Calculated properties

With r2SCAN, we obtain for an O atom (bonded to 1 In, 2 Ga and 1 Zn; to 1 In, 1 Ga and 1 Zn without the defect; 3.38 Å from the defect) at an O vacancy (charge 0; the missing O was bonded to 1 In, 2 Ga and 1 Zn; nearest metals Zn at 1.7 Å, Ga at 1.8 Å, Ga at 1.9 Å, In at 2.5 Å and Zn at 3.7 Å) in a-InGaZnO4 (low density, 5.24 g/cc) (remark: not checked against measurements; a learned potential made the glass; with the core hole its sign may differ) an initial-state contribution to the O 1s binding energy shift from the average over O atoms in the defect-free film of -0.20 eV and an initial-state ΔBE(O 1s) vs. the same atom without the defect of 0.48 eV.